DFT results

## clean (110) surface of molybdenum, reaction SiH2(NEt2)2 → C8H21N2Si* + H* (by C-H scission; SiH2(NEt2)2 = bis(diethylamino)silane), A = 1.12 nm² per cell
RPBE//r2SCAN+rVV10 results
remark: r2SCAN+rVV10 missed its lab check on barriers
transition-state level, with the zero of energy at the separated reactants: -0.40 eV

## native oxide of tungsten, modeled as amorphous WO3 with 4.1 OH per nm², reaction O-H* + MoCl5 → O-MoCl4* + HCl at a full inhibitor layer of butylphosphonic acid (bound by BuPO3H2 + OH* → PC4H10O3* + H2O; 1.4 per nm²), A = 1.46 nm² per cell
r2SCAN+rVV10 results
remark: not checked against measurements; from a constrained structure, not a true saddle; one patch of a glass that a learned potential made; the products lie above the transition state
transition-state level, with the zero of energy at the separated reactants: 0.12 eV
transition-state destabilization by the inhibitor (positive if raised), inhibited minus uninhibited surface at their respective best sites: 0.32 eV

## amorphous HfO2 with 6.7×10¹⁴ OH/cm², reaction O-H* + MoCl5 → O-MoCl4* + HCl at a full inhibitor layer of acetic acid (bound by AcOH + OH* → C2H3O2* + H2O; 6.7 per nm²), less one molecule per cell,, A = 1.19 nm² per cell
optB88-vdW//r2SCAN+rVV10 results
remark: not checked against measurements; a surface atom is drawn up, over an unknown barrier; from a constrained structure, not a true saddle; one patch of a glass that a learned potential made
transition-state level, with the zero of energy at the separated reactants: 1.49 eV
activation barrier from the adsorbed state: 2.97 eV
transition-state destabilization by the inhibitor (positive if raised), inhibited minus uninhibited surface at their respective best sites: 3.37 eV

## hydroxylated m-ZrO2(-111), bridging OH coverage 4.5 nm⁻², reaction O-[C6H11]* + Ru(EtCp)2 → O-Ru(EtCp)* + [C6H11]EtCp (Ru(EtCp)2 = bis(ethylcyclopentadienyl)ruthenium) at a full inhibitor layer of 3-hexyne (bound by hexyne + H* → C6H11*; 3.0 per nm²), less one molecule per cell,, A = 1.33 nm² per cell
optB88-vdW//r2SCAN+rVV10 results
remark: not checked against measurements; from a constrained structure, not a true saddle; the reference layer relaxed to a lower form
transition-state level, with the zero of energy at the separated reactants: 2.18 eV
activation barrier from the adsorbed state: 3.15 eV

## clean (0001) surface of ruthenium, reaction [C8H10N]* + Ru(EtCp)2 → EtCp* + [C8H10N]Ru(EtCp)* (Ru(EtCp)2 = bis(ethylcyclopentadienyl)ruthenium) at a full inhibitor layer of N,N-dimethylaniline (bound by PhNMe2 → C8H10N* + ½ H2; 1.9 per nm²), A = 1.57 nm² per cell
r2SCAN+rVV10 results
remark: not checked against measurements; a structure isn't fully relaxed; from a constrained structure, not a true saddle
transition-state level, with the zero of energy at the separated reactants: 5.96 eV
activation barrier from the adsorbed state: 6.85 eV

## amorphous Al2O3 with 7.2 OH per nm², reaction [C4H7O2]* + MoCl5 → Cl* + [C4H7O2]MoCl4* at a full inhibitor layer of butanoic acid (bound by nPrCOOH + OH* → C4H7O2* + H2O; 4.5 per nm²), less one molecule per cell,, 1.11 nm² cell
optB88-vdW//r2SCAN+rVV10 results
remark: not checked against measurements; an unconfirmed saddle; one patch of a glass that a learned potential made; the reference layer relaxed to a lower form; the slab has a lower form
transition-state level, with the zero of energy at the separated reactants: 0.24 eV
activation barrier from the adsorbed state: 1.80 eV

## a-SiC:H (42 at.% H, Si40C44H60), reaction Si-H + NH3 → Si-NH2 + H2 of one molecule with one Si-H bond, average of 3 typical bonds
rev-vdW-DF2 on r2SCAN+rVV10 geometries results
remark: barely checked against measurements; the glass is a bond-switching model; probably about 0.2 eV too low, to judge by coupled cluster on molecules; at some sites a higher saddle may lie on the way
reaction barrier measured from the free molecule and the empty glass: 2.03 eV
barrier to reaction from the molecule's energetically most favourable state beside the bond: 2.08 eV

## low-density a-SiO2, reaction Si-O + HF → Si-F + H-O of one molecule with one Si-O bond, single 1.62 Å bond picked for low TS energy, attacked Si 4-fold coordinated by O, leaving O 2-fold coordinated by Si, bond angle at that O 129°
r2SCAN on r2SCAN+rVV10 geometries results
remark: barely checked against measurements; the glass is a bond-switching model; probably about 0.2 eV too low, to judge by coupled cluster on molecules; the attacked bond doesn't fully break
reaction barrier measured from the free molecule and the empty glass: 0.46 eV
barrier to reaction from the molecule's energetically most favourable state beside the bond: 0.74 eV

## glassy HfSiO4, reaction Hf-O + HCl → Hf-Cl + H-O of one molecule with one Hf-O bond, one typical site with d(Hf–O) = 2.11 Å, CN(attacked Hf) = 6 O, CN(leaving O) = 1 Si + 2 Hf, angles at O = 92° and 135° to this bond
rev-vdW-DF2 on r2SCAN+rVV10 geometries results
remark: barely checked against measurements; a learned potential made the glass; probably about 0.2 eV too low, to judge by coupled cluster on molecules; the search is unsure in glasses with a metal; the attacked bond doesn't fully break
reaction barrier measured from the free molecule and the empty glass: 1.14 eV
barrier to reaction from the molecule's energetically most favourable state beside the bond: 0.07 eV

## bare W(110), reaction HfCp(NMe2)3 → C11H22HfN3* + H* (by C-H scission; HfCp(NMe2)3 = (cyclopentadienyl)tris(dimethylamido)hafnium) at a full inhibitor layer of benzotriazole (bound by benzotriazole → C6H5N3*; 2.0 per nm²), less one molecule per cell,, 1.48 nm² cell
optB88-vdW//r2SCAN+rVV10 results
remark: not checked against measurements
transition-state level, with the zero of energy at the separated reactants: -1.05 eV
activation barrier from the adsorbed state: 0.95 eV
transition-state destabilization by the inhibitor (positive if raised), inhibited minus uninhibited surface at their respective best sites: 1.47 eV
ΔE, separated reactants → adsorbed products: -2.15 eV

## clean (111) surface of copper, reaction Hf(NMe2)4 → Hf(NMe2)3* + NMe2* (Hf(NMe2)4 = tetrakis(dimethylamido)hafnium) at a full inhibitor layer of trichloro(propyl)silane (bound by Si(nPr)Cl3 → SiC3H7Cl2* + Cl*; 2.0 per nm²), A = 1.48 nm² per cell
rev-vdW-DF2//r2SCAN+rVV10 results
remark: not checked against measurements; the inhibitors move aside, over an unknown barrier
transition-state level, with the zero of energy at the separated reactants: 0.24 eV
activation barrier from the adsorbed state: 0.88 eV
ΔE, separated reactants → adsorbed products: -0.36 eV

## glassy InGaZnO4, reaction Zn-O + H2O → Zn-OH + H-O of one molecule with one Zn-O bond, for one 1.97 Å Zn–O bond chosen for a low-energy transition state, attacked Zn bonded to 4 O, leaving O bonded to 2 Zn and 2 In at 84°, 113° and 166° to that bond
r2SCAN on r2SCAN+rVV10 geometries results
remark: barely checked against measurements; a learned potential made the glass; other bonds change too; probably about 0.2 eV too low, to judge by coupled cluster on molecules; the search is unsure in glasses with a metal; the attacked bond doesn't fully break
reaction barrier measured from the free molecule and the empty glass: 0.13 eV

## fluorosilicate glass (SiOF) with 7 atomic percent fluorine (model composition Si36F8O68), reaction Si-F + NH3 → Si-NH2 + HF of one molecule with one Si-F bond, at one 1.58 Å bond picked for a low transition state, with the attacked Si bonded to F at 1.58, O at 1.60, O at 1.61 and O at 1.62 Å, and the leaving F to Si at 1.58 Å, the 1st of 2 such
PBE0-D3(BJ) on r2SCAN+rVV10 geometries results
remark: barely checked against measurements; the glass is a bond-switching model; other bonds change too; probably about 0.2 eV too low, to judge by coupled cluster on molecules; the highest of 2 saddles
reaction barrier measured from the free molecule and the empty glass: 0.54 eV
barrier to reaction from the molecule's energetically most favourable state beside the bond: 0.72 eV

## amorphous Si3N4 with surface densities of 4.3 NH2 and 4.3 NH per nm², reaction N-H* + HfCp2Cl2 → N-Hf(C5H5)Cl2* + CpH (HfCp2Cl2 = dichlorobis(cyclopentadienyl)hafnium), A = 1.16 nm² per cell
r2SCAN+rVV10 results
remark: this method missed its lab check on barriers; a higher saddle may lie on the way; its edge-sharing tetrahedra may be unusually reactive; one patch of a glass that a learned potential made; the slab has a lower form
transition-state level, with the zero of energy at the separated reactants: 0.83 eV

## amorphous TiO2 with 4.1×10¹⁴ OH/cm², reaction O-H* + MoO2Cl2 → O-MoO2Cl* + HCl at a full inhibitor layer of 3-hexyne (bound by hexyne + H* → C6H11*; 2.7 per nm²), A = 1.46 nm² per cell
r2SCAN+rVV10 results
remark: not checked against measurements; an unconfirmed saddle; one patch of a glass that a learned potential made
transition-state level, with the zero of energy at the separated reactants: -0.48 eV
activation barrier from the adsorbed state: 0.28 eV
transition-state destabilization by the inhibitor (positive if raised), inhibited minus uninhibited surface at their respective best sites: 0.39 eV

## amorphous SiN:H containing 20 at.% hydrogen (modeled as Si44N62H26), reaction Si-N + H2O → Si-OH + H-N of one molecule with one Si-N bond, bond selected as typical, Si–N distance 1.76 Å, first shell of 4 N for the attacked Si and 3 Si for the leaving N, Si–N–Si angles involving the bond 120°, 122°
PBE0-D3(BJ) on r2SCAN+rVV10 geometries results
remark: barely checked against measurements; the glass is a bond-switching model; probably about 0.2 eV too low, to judge by coupled cluster on molecules; the attacked bond doesn't fully break
reaction barrier measured from the free molecule and the empty glass: 1.76 eV
barrier to reaction from the molecule's energetically most favourable state beside the bond: 2.13 eV